First-principles data

Calculations on GaAl3S6 in R3, #146 (under biaxial strain of +0.8% in the (0001) plane) with SCAN yield a calculated band gap of 2.20 eV.